Simulation summary

low-cristobalite SiO$_2$(101) with 4.9 F per nm², ligand transfer F* + SiCl4 → Cl* + SiFCl3, which hands Cl to a top Si atom (originally bonded to 3 O and 1 F), lateral cell area of 1.63 nm²; r2SCAN+rVV10 (remark: this method missed its lab check on barriers); E$_a$ from the adsorbed state: 2.12 eV; energy of the transition state relative to the isolated reactants: 1.75 eV; E$_a$,rev (from the adsorbed products): 2.15 eV; effective barrier including desorption, defined as the largest rise from any state to a later state: 2.12 eV
Si(111), with one H on each top Si atom, etch step (*Si)2SiCl2 → the surface without it + SiCl2(g) (SiCl2 leaving; once the site has reacted with 1 HCl), 1.15 nm² cell; r2SCAN+rVV10 (remark: this method missed its lab check on barriers; the saddle may be that of another motion); forward activation energy: 2.84 eV; E$_a$,rev (from the adsorbed products): 0.16 eV; effective barrier including desorption, defined as the largest rise from any state to a later state: 3.17 eV